Relaxed structures from a DFT study of these cases:
- a 2-atom Mn cluster on α-cristobalite SiO2(101) with 4.9 F per nm²
- a single Mn adatom on α-cristobalite SiO2(101) with 4.9 F per nm²
- a 3-atom Mn cluster on α-cristobalite SiO2(101) with 4.9 F per nm²
- a 4-atom Mn cluster on α-cristobalite SiO2(101) with 4.9 F per nm²
- a 5-atom Mn cluster on α-cristobalite SiO2(101) with 4.9 F per nm²
- a 6-atom Mn cluster on α-cristobalite SiO2(101) with 4.9 F per nm²

They can include metastable forms and reference structures, such as a clean host or a free molecule. Learned potentials proposed many of the starting structures, and made any amorphous part.

A slab (F8H8Mn5O56Si32, net moment 5 μB), relaxed in r2SCAN+rVV10 with the first 40 atoms held:
109
Lattice="12.8567 0 0 -2.0524 12.6918 0 0 0 26.7" pbc="T T F"
H 7.08 2.814 2
H 3.353 5.987 2
H -0.375 9.16 2
H 8.755 12.333 2
H 1.73 0.184 2.474
H 10.859 3.357 2.474
H 7.132 6.53 2.474
H 3.405 9.703 2.474
O 5.86 1.102 3.332
O 2.133 4.275 3.332
O 11.262 7.448 3.332
O 7.535 10.621 3.332
Si 6.589 2.542 3.355
Si 2.862 5.715 3.355
Si -0.866 8.888 3.355
Si 8.264 12.061 3.355
Si 2.254 0.294 3.843
O 9.267 0.518 3.774
Si 11.383 3.467 3.843
O 5.539 3.691 3.774
Si 7.656 6.64 3.843
O 1.812 6.864 3.774
Si 3.929 9.813 3.843
O 10.941 10.037 3.774
O 0 2.816 3.898
O 9.129 5.989 3.898
O 5.402 9.162 3.898
O 1.675 12.335 3.898
Si 5.232 0.017 4.345
O 2.383 1.84 4.29
Si 1.505 3.19 4.345
O 11.512 5.013 4.29
Si 10.634 6.363 4.345
O 7.785 8.186 4.29
Si 6.907 9.536 4.345
O 4.058 11.359 4.29
O 7.806 2.578 4.414
O 4.078 5.75 4.414
O 0.351 8.923 4.414
O 9.48 12.096 4.414
Si 9.103 1.719 4.846
Si 5.375 4.892 4.845
Si 1.65 8.065 4.847
Si 10.779 11.237 4.848
O 10.407 2.674 4.866
O 6.68 5.846 4.866
O 2.956 9.018 4.864
O -0.775 12.193 4.867
O 5.276 0.671 5.822
O 1.529 3.814 5.835
O 10.657 6.987 5.837
O 6.929 10.167 5.833
O 8.899 1.124 6.331
O 5.168 4.299 6.329
O 1.451 7.478 6.334
O 10.586 10.64 6.339
O 1.939 11.59 7.211
Si 4.703 0.348 7.295
O 0.205 2.107 7.305
Si 0.966 3.535 7.322
O 9.373 5.247 7.309
Si 10.111 6.683 7.323
O 5.667 8.416 7.306
Si 6.368 9.87 7.314
O 3.638 1.481 7.725
O -0.074 4.694 7.737
O 9.043 7.827 7.743
O 5.314 11.005 7.749
Si 9.494 1.259 7.829
Si 5.77 4.426 7.824
Si 2.06 7.622 7.829
Si -1.637 10.806 7.821
O 10.965 0.599 7.904
O 7.245 3.772 7.883
O 3.531 6.96 7.891
O -0.167 10.161 7.892
O 2.22 9.175 8.241
O -1.534 12.358 8.23
Si 12.472 0.993 8.306
O 9.636 2.807 8.266
Si 8.75 4.147 8.31
O 5.915 5.974 8.265
Si 5.039 7.32 8.311
Si 1.353 10.525 8.279
O 5.902 0.377 8.375
O 2.179 3.543 8.385
O 11.316 6.74 8.389
O 7.599 9.921 8.365
Si 8.897 9.068 8.749
O 8.506 0.471 8.824
Si 3.483 2.689 8.788
O 4.788 3.629 8.818
Si -0.227 5.9 8.806
O 1.081 6.825 8.82
O 10.232 9.978 8.818
Si 5.15 12.223 8.8
F 1.502 11.236 9.679
F 12.519 1.569 9.77
F 8.777 4.742 9.764
F 5.097 7.917 9.765
F 3.282 2.099 10.225
F -0.439 5.292 10.235
F 8.756 8.559 10.242
F 4.947 11.648 10.241
Mn 10.925 9.537 11.214
Mn 0.312 10.381 12.137
Mn -1.803 11.92 12.234
Mn 2.173 8.404 12.298
Mn -0.294 7.837 12.367

A slab (F8H8Mn5O56Si32, net moment 3 μB), relaxed in PBEsol with the first 40 atoms held:
109
Lattice="12.8567 0 0 -2.0524 12.6918 0 0 0 26.7" pbc="T T F"
H 7.08 2.814 2
H 3.353 5.987 2
H -0.375 9.16 2
H 8.755 12.333 2
H 1.73 0.184 2.474
H 10.859 3.357 2.474
H 7.132 6.53 2.474
H 3.405 9.703 2.474
O 5.86 1.102 3.332
O 2.133 4.275 3.332
O 11.262 7.448 3.332
O 7.535 10.621 3.332
Si 6.589 2.542 3.355
Si 2.862 5.715 3.355
Si -0.866 8.888 3.355
Si 8.264 12.061 3.355
Si 2.254 0.294 3.843
O 9.267 0.518 3.774
Si 11.383 3.467 3.843
O 5.539 3.691 3.774
Si 7.656 6.64 3.843
O 1.812 6.864 3.774
Si 3.929 9.813 3.843
O 10.941 10.037 3.774
O 0 2.816 3.898
O 9.129 5.989 3.898
O 5.402 9.162 3.898
O 1.675 12.335 3.898
Si 5.232 0.017 4.345
O 2.383 1.84 4.29
Si 1.505 3.19 4.345
O 11.512 5.013 4.29
Si 10.634 6.363 4.345
O 7.785 8.186 4.29
Si 6.907 9.536 4.345
O 4.058 11.359 4.29
O 7.806 2.578 4.414
O 4.078 5.75 4.414
O 0.351 8.923 4.414
O 9.48 12.096 4.414
Si 9.106 1.718 4.859
O 10.414 2.675 4.883
Si 5.379 4.89 4.858
O 6.686 5.848 4.882
Si 1.652 8.063 4.859
O 2.959 9.022 4.882
Si 10.783 11.238 4.857
O -0.767 12.195 4.882
O 5.262 0.641 5.845
O 1.532 3.814 5.845
O 10.665 6.985 5.847
O 6.936 10.152 5.851
O 8.899 1.131 6.354
O 5.175 4.299 6.352
O 1.448 7.477 6.356
O 10.586 10.654 6.354
Si 4.713 0.384 7.347
Si 0.975 3.558 7.346
O 9.353 5.267 7.336
Si 10.105 6.703 7.34
O 5.593 8.454 7.333
Si 6.358 9.882 7.34
O 0.218 2.125 7.361
O 1.916 11.635 7.366
O -0.069 4.729 7.745
O 9.042 7.863 7.741
O 5.325 11.059 7.745
O 3.66 1.545 7.751
O 10.981 0.603 7.923
Si 9.512 1.279 7.853
O 7.248 3.773 7.935
Si 5.781 4.455 7.853
O 3.512 6.934 7.945
Si 2.047 7.621 7.861
O -0.194 10.141 7.925
Si -1.664 10.821 7.854
O 9.665 2.832 8.29
O 5.944 6.013 8.272
O 2.221 9.179 8.284
O -1.506 12.374 8.277
O 5.927 0.436 8.418
Si 12.482 1.007 8.366
O 2.189 3.602 8.418
Si 8.757 4.164 8.358
O 11.3 6.758 8.428
Si 5.022 7.336 8.353
O 7.556 9.902 8.434
Si 1.315 10.508 8.351
Si 3.493 2.743 8.832
Si -0.241 5.911 8.846
Si 8.89 9.074 8.8
O 10.177 10.045 8.847
Si 5.172 12.255 8.831
O 8.534 0.504 8.879
O 4.795 3.696 8.881
O 1.059 6.866 8.885
F 12.504 1.566 9.84
F 8.796 4.744 9.826
F 5.076 7.904 9.825
F 1.404 11.095 9.841
F 3.284 2.144 10.273
F -0.444 5.286 10.275
F 8.763 8.503 10.277
F 4.954 11.659 10.27
Mn 11.137 9.097 11.496
Mn 0.033 10.618 11.702
Mn -0.033 8.393 13.002
Mn -1.292 10.386 13.657
Mn 1.192 10.384 13.897

A slab (F8H8Mn5O56Si32, net moment 5 μB), relaxed in rev-vdW-DF2 with the first 40 atoms held:
109
Lattice="12.8567 0 0 -2.0524 12.6918 0 0 0 26.7" pbc="T T F"
H 7.08 2.814 2
H 3.353 5.987 2
H -0.375 9.16 2
H 8.755 12.333 2
H 1.73 0.184 2.474
H 10.859 3.357 2.474
H 7.132 6.53 2.474
H 3.405 9.703 2.474
O 5.86 1.102 3.332
O 2.133 4.275 3.332
O 11.262 7.448 3.332
O 7.535 10.621 3.332
Si 6.589 2.542 3.355
Si 2.862 5.715 3.355
Si -0.866 8.888 3.355
Si 8.264 12.061 3.355
Si 2.254 0.294 3.843
O 9.267 0.518 3.774
Si 11.383 3.467 3.843
O 5.539 3.691 3.774
Si 7.656 6.64 3.843
O 1.812 6.864 3.774
Si 3.929 9.813 3.843
O 10.941 10.037 3.774
O 0 2.816 3.898
O 9.129 5.989 3.898
O 5.402 9.162 3.898
O 1.675 12.335 3.898
Si 5.232 0.017 4.345
O 2.383 1.84 4.29
Si 1.505 3.19 4.345
O 11.512 5.013 4.29
Si 10.634 6.363 4.345
O 7.785 8.186 4.29
Si 6.907 9.536 4.345
O 4.058 11.359 4.29
O 7.806 2.578 4.414
O 4.078 5.75 4.414
O 0.351 8.923 4.414
O 9.48 12.096 4.414
Si 9.104 1.715 4.864
O 10.415 2.675 4.893
Si 5.377 4.888 4.864
O 6.688 5.848 4.892
Si 1.651 8.061 4.864
O 2.962 9.02 4.891
Si 10.779 11.23 4.874
O -0.768 12.192 4.893
O 5.277 0.685 5.83
O 1.526 3.831 5.845
O 10.686 6.993 5.842
O 6.922 10.179 5.84
O 8.883 1.115 6.357
O 5.166 4.289 6.357
O 1.436 7.457 6.355
O 10.581 10.631 6.381
O 1.904 11.632 7.247
Si 4.686 0.394 7.313
O 0.173 2.15 7.341
Si 0.948 3.581 7.343
Si 10.102 6.739 7.331
Si 6.356 9.923 7.337
O 9.335 5.307 7.35
O 5.643 8.465 7.373
O 3.615 1.545 7.719
O -0.093 4.761 7.746
O 9.049 7.937 7.664
O 5.298 11.081 7.745
Si 2.063 7.626 7.85
O 10.957 0.583 7.939
Si 9.492 1.28 7.859
O 7.25 3.762 7.931
Si 5.776 4.443 7.86
O 3.53 6.931 7.918
O -0.166 10.141 7.945
Si -1.634 10.821 7.873
O 2.259 9.192 8.234
O -1.508 12.393 8.241
Si 12.464 1.015 8.347
O 9.678 2.844 8.261
O 5.953 6.004 8.279
Si 1.365 10.537 8.319
O 5.875 0.445 8.418
O 2.159 3.605 8.425
Si 8.758 4.173 8.355
O 11.291 6.811 8.431
Si 5.034 7.334 8.364
O 7.597 10.01 8.39
Si 3.465 2.731 8.824
Si -0.251 5.952 8.846
Si 8.861 9.09 8.783
Si 5.129 12.276 8.838
O 8.489 0.537 8.89
O 4.781 3.674 8.879
O 1.064 6.892 8.89
O 10.215 10.025 8.925
F 12.492 1.59 9.828
F 8.798 4.735 9.836
F 5.058 7.894 9.846
F 1.553 11.184 9.755
F 8.628 8.436 10.203
F 3.257 2.109 10.261
F -0.467 5.333 10.284
F 4.917 11.665 10.278
Mn 10.929 10.099 11.028
Mn -0.22 11.285 12.158
Mn 10.443 12.281 12.331
Mn -0.407 8.754 12.389
Mn 10.527 10.097 13.377

A slab (F8H8Mn5O56Si32, net moment 5 μB), relaxed in PBEsol with the first 40 atoms held:
109
Lattice="12.8567 0 0 -2.0524 12.6918 0 0 0 26.7" pbc="T T F"
H 7.08 2.814 2
H 3.353 5.987 2
H -0.375 9.16 2
H 8.755 12.333 2
H 1.73 0.184 2.474
H 10.859 3.357 2.474
H 7.132 6.53 2.474
H 3.405 9.703 2.474
O 5.86 1.102 3.332
O 2.133 4.275 3.332
O 11.262 7.448 3.332
O 7.535 10.621 3.332
Si 6.589 2.542 3.355
Si 2.862 5.715 3.355
Si -0.866 8.888 3.355
Si 8.264 12.061 3.355
Si 2.254 0.294 3.843
O 9.267 0.518 3.774
Si 11.383 3.467 3.843
O 5.539 3.691 3.774
Si 7.656 6.64 3.843
O 1.812 6.864 3.774
Si 3.929 9.813 3.843
O 10.941 10.037 3.774
O 0 2.816 3.898
O 9.129 5.989 3.898
O 5.402 9.162 3.898
O 1.675 12.335 3.898
Si 5.232 0.017 4.345
O 2.383 1.84 4.29
Si 1.505 3.19 4.345
O 11.512 5.013 4.29
Si 10.634 6.363 4.345
O 7.785 8.186 4.29
Si 6.907 9.536 4.345
O 4.058 11.359 4.29
O 7.806 2.578 4.414
O 4.078 5.75 4.414
O 0.351 8.923 4.414
O 9.48 12.096 4.414
Si 9.107 1.719 4.858
O 10.416 2.673 4.884
Si 5.376 4.892 4.854
O 6.685 5.846 4.884
Si 1.65 8.062 4.858
O 2.958 9.022 4.881
Si 10.782 11.236 4.857
O -0.768 12.196 4.883
O 5.253 0.662 5.844
O 1.543 3.827 5.829
O 6.944 10.155 5.848
O 10.683 6.961 5.856
O 8.91 1.127 6.356
O 5.149 4.304 6.351
O 1.446 7.476 6.352
O 10.587 10.65 6.356
Si 1.016 3.618 7.342
O 1.942 11.628 7.346
Si 4.748 0.365 7.353
O 0.32 2.155 7.438
Si 10.225 6.727 7.4
O 5.686 8.422 7.365
Si 6.42 9.865 7.352
O 9.45 5.3 7.465
O 0.004 4.788 7.736
Si 9.543 1.273 7.846
O 7.319 3.792 7.775
Si 5.845 4.442 7.812
Si 2.072 7.637 7.838
O 9.151 7.897 7.767
Si -1.637 10.812 7.845
O 5.351 11.007 7.776
O 11.034 0.636 7.884
O 3.683 1.489 7.85
O 3.544 6.948 7.887
O -0.169 10.129 7.91
O 2.274 9.199 8.246
O 9.662 2.809 8.326
O 2.32 3.692 8.325
O 5.957 5.983 8.295
Si 5.046 7.314 8.349
Si 1.339 10.508 8.34
O -1.461 12.371 8.256
O 5.984 0.418 8.397
Si 12.532 1.005 8.361
Si 8.782 4.162 8.38
O 7.64 9.932 8.414
O 11.439 6.824 8.453
Si 3.562 2.788 8.792
Si 8.96 9.091 8.834
Si 5.219 12.228 8.828
O 8.599 0.45 8.873
O 4.933 3.618 8.88
O 1.082 6.929 8.903
O 10.239 10.077 8.898
Si -0.314 5.734 9.067
F 11.228 4.669 9.724
F 5.061 7.867 9.835
F 1.37 11.064 9.822
F 12.528 1.484 9.873
F 8.558 4.638 9.872
F 3.187 2.348 10.304
F 8.74 8.518 10.288
F 4.981 11.674 10.285
Mn 1.366 6.171 10.699
Mn 1.734 3.978 11.205
Mn -0.519 4.657 11.432
Mn 3.312 5.803 12.073
Mn 0.877 5.879 12.974

A slab (F8H8Mn5O56Si32, net moment 5 μB), relaxed in rev-vdW-DF2 with the first 40 atoms held:
109
Lattice="12.8567 0 0 -2.0524 12.6918 0 0 0 26.7" pbc="T T F"
H 7.08 2.814 2
H 3.353 5.987 2
H -0.375 9.16 2
H 8.755 12.333 2
H 1.73 0.184 2.474
H 10.859 3.357 2.474
H 7.132 6.53 2.474
H 3.405 9.703 2.474
O 5.86 1.102 3.332
O 2.133 4.275 3.332
O 11.262 7.448 3.332
O 7.535 10.621 3.332
Si 6.589 2.542 3.355
Si 2.862 5.715 3.355
Si -0.866 8.888 3.355
Si 8.264 12.061 3.355
Si 2.254 0.294 3.843
O 9.267 0.518 3.774
Si 11.383 3.467 3.843
O 5.539 3.691 3.774
Si 7.656 6.64 3.843
O 1.812 6.864 3.774
Si 3.929 9.813 3.843
O 10.941 10.037 3.774
O 0 2.816 3.898
O 9.129 5.989 3.898
O 5.402 9.162 3.898
O 1.675 12.335 3.898
Si 5.232 0.017 4.345
O 2.383 1.84 4.29
Si 1.505 3.19 4.345
O 11.512 5.013 4.29
Si 10.634 6.363 4.345
O 7.785 8.186 4.29
Si 6.907 9.536 4.345
O 4.058 11.359 4.29
O 7.806 2.578 4.414
O 4.078 5.75 4.414
O 0.351 8.923 4.414
O 9.48 12.096 4.414
Si 9.105 1.715 4.865
O 10.417 2.673 4.894
Si 5.374 4.889 4.861
O 6.687 5.845 4.894
Si 1.649 8.059 4.864
O 2.96 9.021 4.89
Si 10.78 11.233 4.864
O -0.767 12.195 4.892
O 5.26 0.672 5.842
O 1.547 3.837 5.831
O 6.945 10.169 5.847
O 10.681 6.974 5.855
O 8.899 1.108 6.359
O 5.131 4.288 6.352
O 1.435 7.456 6.352
O 10.577 10.633 6.359
Si 4.727 0.364 7.342
Si 1.001 3.613 7.339
O 5.677 8.408 7.328
Si 6.4 9.863 7.343
O 1.927 11.619 7.311
O 0.298 2.143 7.401
O 9.436 5.282 7.434
Si 10.198 6.723 7.392
O -0.018 4.78 7.742
O 3.65 1.488 7.822
O 7.305 3.756 7.767
Si 5.832 4.417 7.815
Si 2.07 7.619 7.838
O 9.109 7.885 7.76
Si -1.642 10.79 7.85
O 5.315 10.997 7.766
O 11.025 0.605 7.891
Si 9.533 1.249 7.853
O 3.542 6.917 7.886
O -0.172 10.101 7.913
O 2.288 9.188 8.228
Si 12.531 0.992 8.345
O 9.659 2.792 8.325
O 5.965 5.966 8.286
Si 5.051 7.3 8.328
Si 1.344 10.495 8.32
O -1.459 12.355 8.254
O 5.951 0.411 8.409
O 2.283 3.674 8.355
Si 8.772 4.144 8.362
O 7.61 9.928 8.424
O 11.405 6.825 8.459
Si 3.535 2.765 8.803
Si 8.931 9.079 8.837
Si 5.188 12.214 8.831
O 8.576 0.431 8.877
O 4.906 3.607 8.885
O 1.074 6.929 8.91
O 10.223 10.056 8.899
Si -0.341 5.735 9.072
F 11.206 4.65 9.726
F 5.072 7.877 9.811
F 1.387 11.068 9.803
F 12.541 1.5 9.855
F 8.541 4.647 9.852
F 3.19 2.283 10.306
F 8.714 8.492 10.292
F 4.95 11.642 10.288
Mn 1.321 6.183 10.737
Mn 1.672 3.977 11.376
Mn -0.635 4.716 11.519
Mn 3.308 5.835 12.142
Mn 0.82 6.014 13.048

A slab (F8H8Mn6O56Si32, net moment 26 μB), relaxed in r2SCAN+rVV10 with the first 40 atoms held:
110
Lattice="12.8567 0 0 -2.0524 12.6918 0 0 0 26.7" pbc="T T F"
H 7.08 2.814 2
H 3.353 5.987 2
H -0.375 9.16 2
H 8.755 12.333 2
H 1.73 0.184 2.474
H 10.859 3.357 2.474
H 7.132 6.53 2.474
H 3.405 9.703 2.474
O 5.86 1.102 3.332
O 2.133 4.275 3.332
O 11.262 7.448 3.332
O 7.535 10.621 3.332
Si 6.589 2.542 3.355
Si 2.862 5.715 3.355
Si -0.866 8.888 3.355
Si 8.264 12.061 3.355
Si 2.254 0.294 3.843
O 9.267 0.518 3.774
Si 11.383 3.467 3.843
O 5.539 3.691 3.774
Si 7.656 6.64 3.843
O 1.812 6.864 3.774
Si 3.929 9.813 3.843
O 10.941 10.037 3.774
O 0 2.816 3.898
O 9.129 5.989 3.898
O 5.402 9.162 3.898
O 1.675 12.335 3.898
Si 5.232 0.017 4.345
O 2.383 1.84 4.29
Si 1.505 3.19 4.345
O 11.512 5.013 4.29
Si 10.634 6.363 4.345
O 7.785 8.186 4.29
Si 6.907 9.536 4.345
O 4.058 11.359 4.29
O 7.806 2.578 4.414
O 4.078 5.75 4.414
O 0.351 8.923 4.414
O 9.48 12.096 4.414
Si 9.105 1.719 4.846
Si 5.374 4.894 4.841
Si 1.646 8.062 4.846
Si 10.779 11.238 4.845
O 10.409 2.672 4.867
O 6.679 5.845 4.867
O 2.951 9.019 4.864
O -0.774 12.194 4.865
O 5.257 0.655 5.835
O 1.562 3.833 5.819
O 10.676 6.981 5.836
O 6.941 10.157 5.837
O 8.912 1.121 6.333
O 5.15 4.304 6.328
O 1.434 7.465 6.325
O 10.584 10.655 6.336
Si 4.746 0.342 7.33
Si 1.017 3.619 7.318
O 5.673 8.426 7.329
Si 6.407 9.864 7.33
O 1.965 11.599 7.315
O 0.293 2.17 7.364
O 9.446 5.32 7.426
Si 10.211 6.746 7.368
O 0.042 4.802 7.721
O 9.143 7.909 7.741
Si 9.532 1.276 7.818
O 3.679 1.462 7.811
O 7.313 3.82 7.751
Si 5.837 4.444 7.784
O 3.53 6.947 7.85
Si 2.046 7.599 7.809
Si -1.648 10.826 7.817
O 5.347 11.006 7.753
O 11.023 0.655 7.87
O -0.182 10.158 7.884
O 2.219 9.157 8.227
O -1.486 12.387 8.211
Si 12.526 1.027 8.299
O 9.635 2.814 8.27
O 2.294 3.63 8.329
Si 8.785 4.176 8.331
O 5.927 5.984 8.256
Si 5.029 7.316 8.299
Si 1.334 10.491 8.3
O 5.974 0.4 8.373
O 11.44 6.851 8.393
O 7.621 9.92 8.389
Si 3.563 2.755 8.748
O 8.583 0.452 8.829
O 4.912 3.608 8.82
Si 8.95 9.102 8.799
Si 5.214 12.227 8.797
O 1.096 6.851 8.868
O 10.22 10.09 8.852
Si -0.332 5.765 9.022
F 11.212 4.652 9.552
F 12.562 1.545 9.793
F 8.579 4.656 9.816
F 5.027 7.879 9.77
F 1.378 11.062 9.768
F 8.751 8.525 10.245
F 4.988 11.669 10.245
F 3.248 2.295 10.257
Mn 1.347 6.237 10.815
Mn -0.644 4.698 11.351
Mn 1.848 3.692 11.513
Mn -0.063 6.72 13.035
Mn 2.438 5.77 13.102
Mn 0.32 4.099 13.758

A slab (F8H8Mn6O56Si32), relaxed in r2SCAN+rVV10 with the first 40 atoms held:
110
Lattice="12.8567 0 0 -2.0524 12.6918 0 0 0 26.7" pbc="T T F"
H 7.08 2.814 2
H 3.353 5.987 2
H -0.375 9.16 2
H 8.755 12.333 2
H 1.73 0.184 2.474
H 10.859 3.357 2.474
H 7.132 6.53 2.474
H 3.405 9.703 2.474
O 5.86 1.102 3.332
O 2.133 4.275 3.332
O 11.262 7.448 3.332
O 7.535 10.621 3.332
Si 6.589 2.542 3.355
Si 2.862 5.715 3.355
Si -0.866 8.888 3.355
Si 8.264 12.061 3.355
Si 2.254 0.294 3.843
O 9.267 0.518 3.774
Si 11.383 3.467 3.843
O 5.539 3.691 3.774
Si 7.656 6.64 3.843
O 1.812 6.864 3.774
Si 3.929 9.813 3.843
O 10.941 10.037 3.774
O 0 2.816 3.898
O 9.129 5.989 3.898
O 5.402 9.162 3.898
O 1.675 12.335 3.898
Si 5.232 0.017 4.345
O 2.383 1.84 4.29
Si 1.505 3.19 4.345
O 11.512 5.013 4.29
Si 10.634 6.363 4.345
O 7.785 8.186 4.29
Si 6.907 9.536 4.345
O 4.058 11.359 4.29
O 7.806 2.578 4.414
O 4.078 5.75 4.414
O 0.351 8.923 4.414
O 9.48 12.096 4.414
Si 9.101 1.72 4.841
Si 5.374 4.89 4.845
Si 1.65 8.066 4.845
Si 10.778 11.238 4.846
O 10.407 2.672 4.866
O 6.679 5.847 4.863
O 2.954 9.021 4.864
O -0.774 12.19 4.866
O 5.284 0.66 5.818
O 1.546 3.79 5.846
O 10.667 6.985 5.837
O 6.938 10.18 5.831
O 8.876 1.131 6.327
O 5.165 4.296 6.325
O 1.46 7.49 6.34
O 10.576 10.635 6.329
Si 4.729 0.442 7.312
O 9.41 5.252 7.337
Si 10.135 6.694 7.33
O 5.669 8.446 7.295
Si 6.413 9.873 7.322
O 1.935 11.692 7.349
O 0.294 2.135 7.436
Si 1.066 3.556 7.375
O 3.755 1.631 7.712
O 0.012 4.735 7.739
O 9.066 7.828 7.749
O 11.023 0.63 7.766
Si 9.552 1.267 7.788
O 7.265 3.787 7.847
Si 5.785 4.448 7.805
Si 2.075 7.662 7.825
Si -1.669 10.786 7.817
O 5.352 10.998 7.795
O 3.543 6.997 7.902
O -0.179 10.163 7.87
O 5.96 6.011 8.202
O 2.225 9.224 8.228
O 5.991 0.44 8.334
Si 12.495 0.989 8.343
O 9.657 2.807 8.256
Si 8.763 4.14 8.301
Si 5.064 7.336 8.291
Si 1.321 10.551 8.293
O -1.564 12.321 8.273
O 2.277 3.641 8.424
O 11.351 6.755 8.386
O 7.631 9.91 8.376
O 8.613 0.449 8.824
Si -0.183 5.929 8.797
Si 8.924 9.045 8.796
O 10.241 9.963 8.828
Si 5.218 12.277 8.752
O 4.824 3.724 8.869
O 1.089 6.914 8.853
Si 3.414 2.598 9.019
F 2.082 1.368 9.619
F 12.29 1.47 9.828
F 8.765 4.693 9.779
F 5.13 7.905 9.759
F 1.338 11.099 9.782
F -0.388 5.349 10.241
F 8.701 8.482 10.242
F 4.93 11.78 10.253
Mn 5 3.126 10.886
Mn 3.291 1.142 11.242
Mn 5.899 0.511 11.735
Mn 7.272 2.736 12.264
Mn 4.886 2.137 13.328
Mn 7.143 0.933 14.224

A slab (F8H8Mn6O56Si32, net moment 26 μB), relaxed in r2SCAN+rVV10 with the first 40 atoms held:
110
Lattice="12.8567 0 0 -2.0524 12.6918 0 0 0 26.7" pbc="T T F"
H 7.08 2.814 2
H 3.353 5.987 2
H -0.375 9.16 2
H 8.755 12.333 2
H 1.73 0.184 2.474
H 10.859 3.357 2.474
H 7.132 6.53 2.474
H 3.405 9.703 2.474
O 5.86 1.102 3.332
O 2.133 4.275 3.332
O 11.262 7.448 3.332
O 7.535 10.621 3.332
Si 6.589 2.542 3.355
Si 2.862 5.715 3.355
Si -0.866 8.888 3.355
Si 8.264 12.061 3.355
Si 2.254 0.294 3.843
O 9.267 0.518 3.774
Si 11.383 3.467 3.843
O 5.539 3.691 3.774
Si 7.656 6.64 3.843
O 1.812 6.864 3.774
Si 3.929 9.813 3.843
O 10.941 10.037 3.774
O 0 2.816 3.898
O 9.129 5.989 3.898
O 5.402 9.162 3.898
O 1.675 12.335 3.898
Si 5.232 0.017 4.345
O 2.383 1.84 4.29
Si 1.505 3.19 4.345
O 11.512 5.013 4.29
Si 10.634 6.363 4.345
O 7.785 8.186 4.29
Si 6.907 9.536 4.345
O 4.058 11.359 4.29
O 7.806 2.578 4.414
O 4.078 5.75 4.414
O 0.351 8.923 4.414
O 9.48 12.096 4.414
Si 9.102 1.722 4.84
Si 5.375 4.893 4.843
Si 1.647 8.071 4.841
O 10.408 2.672 4.867
O 6.679 5.848 4.866
O 2.961 9.009 4.863
Si 10.783 11.229 4.85
O -0.781 12.2 4.862
O 5.268 0.604 5.849
O 1.553 3.843 5.824
O 10.673 6.999 5.829
O 6.928 10.174 5.836
O 8.874 1.151 6.332
O 5.178 4.3 6.329
O 1.411 7.496 6.327
O 10.634 10.566 6.313
O 0.221 2.147 7.264
Si 0.99 3.561 7.308
O 9.34 5.337 7.322
Si 10.121 6.751 7.32
Si 6.407 9.919 7.338
Si 4.74 0.341 7.356
O 5.647 8.496 7.359
O 2.078 11.561 7.489
O 3.709 1.538 7.71
O -0.052 4.716 7.731
O 9.092 7.92 7.73
O 10.975 0.666 7.839
Si 9.526 1.343 7.797
Si 5.776 4.464 7.82
O 3.516 6.969 7.81
Si 2.042 7.655 7.8
Si -1.595 10.786 7.797
O 5.382 11.088 7.79
O 7.251 3.815 7.907
O -0.12 10.187 7.956
O -1.572 12.368 8.081
Si 12.493 1.008 8.235
O 9.673 2.895 8.207
O 5.917 6.024 8.225
Si 8.757 4.211 8.306
Si 5.005 7.344 8.277
O 2.209 9.166 8.33
O 5.987 0.507 8.4
O 2.191 3.556 8.384
O 11.334 6.768 8.384
O 7.632 9.968 8.386
Si 1.301 10.677 8.674
Si 3.511 2.722 8.779
O 4.79 3.702 8.836
Si -0.217 5.918 8.792
O 1.096 6.843 8.833
Si 8.948 9.128 8.79
O 10.251 10.056 8.835
Si 5.228 12.344 8.776
O 8.579 0.579 8.855
F 0.619 12.195 9.364
F 12.563 1.534 9.718
F 8.802 4.756 9.781
F 4.965 7.882 9.764
F 3.329 2.144 10.23
F -0.434 5.339 10.234
F 8.729 8.542 10.231
F 5.09 11.804 10.286
Mn 2.363 9.276 10.463
Mn 1.243 11.485 11.156
Mn 3.757 11.03 11.892
Mn 0.363 9.205 12.269
Mn 2.905 8.725 12.938
Mn 1.705 11.109 13.721
